Simulation summary

monoclinic Sc3Au4Ga7 (space group C2/m, #12); GGA-PBEsol; magnetic moment: 0.00 μB/atom
tetragonal AgHg2AlS4 (space group I-42m, #121); HSE06 hybrid DFT; theoretical band gap: 1.58 eV
monoclinic K2PbIn2O6 (space group C2/m, #12), temperature: 900, bands: hse06, doping: 19; Boltzmann transport with scattering in proportion to the density of states (r2SCAN's bands fitted to HSE06's, with spin-orbit coupling); Seebeck coefficient with 10¹⁹ electrons per cm³ at 900 K, with scattering in proportion to the density of states: -271 μV/K; Seebeck coefficient with 10¹⁹ holes per cm³ at 900 K, with scattering in proportion to the density of states: 698 μV/K
rhombohedral lithium niobate (space group R3c, #161); r2SCAN with the gap of HSE06, with independent particles; film's extinction coefficient k at 532 nm: 0.00; film's refractive index n at 532 nm: 2.25
monoclinic RbIn3S5 (space group P2/m, #10); a photodiode's simulation (drift-diffusion, with HSE06's gap and AMSET on r2SCAN's bands); photodiode bandwidth: 0.89 GHz; bandwidth-efficiency product: 0.89 GHz; saturation current density: 96.7 A/cm²; quantum efficiency at 355 nm: 100 %
Hf2CuGe4 (space group Cmcm); GGA-PBEsol; density: 10.24 g/cm³; energy above competing phases: -7 meV/atom; states at Fermi level: 0.27 per eV per atom
orthorhombic La5CO4 (space group Immm, #71); r2SCAN meta-GGA; formation energy: -2.52 eV/atom
HoPtGe2 (space group Immm); r2SCAN meta-GGA; shear modulus: 57 GPa; Young's modulus: 149 GPa
monoclinic Hf3ZrN (space group Cm, #8); r2SCAN meta-GGA; magnetic moment: 0.00 μB/atom
monoclinic Li2Sn2S3 (space group C2/m, #12); r2SCAN meta-GGA; bulk modulus: 28 GPa
cubic K3BiO3 (space group P213, #198); r2SCAN+rVV10; density: 4.39 g/cm³; energy above competing phases: -75 meV/atom; cohesive energy: 3.53 eV/atom
rhombohedral Zn3InAlSe6(10-11) (space group R3, #146); r2SCAN+rVV10; surface energy: 0.69 J/m2